| Compound | System | Method | Remark | Core-level In 3d binding-energy shift (relative to its element's mean in the defect-free film) [eV] |
|---|---|---|---|---|
| InGaZnO4 in a low-density amorphous state at 5.53 g/cm³ | In atom (with a share of the trapped electrons; neighbours O at 2.10, 2.18, 2.34 and 2.35 Å; nearest metal In at 3.03 Å; 3.65 Å from the defect) at interstitial H (charge -1; as a hydroxyl; nearest metals Ga at 2.4 Å, In at 2.8 Å, In at 2.8 Å, Ga at 2.9 Å and Zn at 2.9 Å) | r2SCAN ΔSCF | not checked against measurements; a learned potential made the glass; it may ionize in a larger cell; metals trap two of the electrons, and in HSE06 such forms are almost never as stable as charge +1; includes a lasting rearrangement of the glass; without the cell's charged background, about 0.2 eV higher per unit of positive charge | -0.40 |